[hybrid DFT (HSE06)] diffusion of a vacant O site along the (-101) twin boundary in HfO2 of monoclinic structure, charge 0 (remark: the same calculation in r2SCAN missed its lab check; not relaxed in its magnetic state): defect segregation energy with respect to bulk HfO2 (negative = bound) = -0.16 eV